Calculated properties

Task: estimate the HSE06 result for an O vacancy near the interface of SiO2 on 4H-SiC(1-100) (2.6 Å into the amorphous SiO2 from interface 2, at a site bonded to 2 Si) (remark: one site in one model; this method missed its lab check).
Answer: +2/0 trap level above the valence band edge of 4H-SiC 0.15 eV, depth of the +2/0 charge transition level below the conduction band edge of 4H-SiC 2.98 eV, thermodynamic transition level ε(+2/0) relative to the valence band maximum of amorphous SiO2 2.58 eV and trap level (+2/0) below EC of a-SiO2 4.89 eV